- HgGeSb2 (R3m), Si substituting for Sb (SiSb) (next to 3 Ge and 1 Hg), 7.14% Si: DFT-PBEsol lattice parameter a 4.406 angstrom, c 21.96 angstrom, ⟨d_NN⟩ (dopant site, 4-fold coordination) 2.492 angstrom, volume change per atom -2.774 %
- Zr2Co6Cu6P7 (Pm), C substituting for P (CP) (site 6 of 7), 14.3% C: DFT-r2SCAN mean density of states in a window of roughly ±0.4 eV centred on E_F 0.443 states/eV per atom, spin polarization around the Fermi energy -7.66 %, cell spin magnetic moment 2.518 μ_B, largest local magnetic moment (spin contribution) 1.188 μ_B
- platinum(IV) sulfide (PtS2) (P-3m1), free-standing 2D crystal, 1 layer: DFT-PBE valence band maximum below the vacuum level 6.35 eV
- NaH3SO5 (Cc), N substituting for O (site 5 of 5), 10% N: PBE0@PBE calculated electronic gap between occupied and empty levels 5.271 eV, cell spin magnetic moment 1 μ_B, largest local magnetic moment (spin contribution) 0.331 μ_B
- monoclinic hafnia (0 0 1) surface, 10.5 Å film: HSE06@PBE calculated VBM–CBM gap 6.05 eV; vs experimental value: bulk HfO2 (monoclinic, P21/c): band gap = 6.0 eV (approximate)
- trigonal barium disilicide (11-20) surface, 8.2 Å film: DFT-PBE mean density of states in a window of roughly ±0.2 eV centred on E_F 0.395 states/eV per atom
- Sn3GeS4Se4 (P-3m1), neutral vacancy on the Sn sublattice (VSn) (next to 3 S and 3 Se), 36-atom cell, from the pure elements: r²SCAN+D3(BJ) formation energy 2.20 eV
- CoPtNi (Imm2): PET-OMat-S (machine-learned potential) (remark: without LO-TO splitting) top zone-centre optical mode 220 cm⁻¹